DFT results

When WPbS2Se2 (space group P3m1, trigonal) is calculated with rev-vdW-DF2, the calculated Eg is 0.00 eV.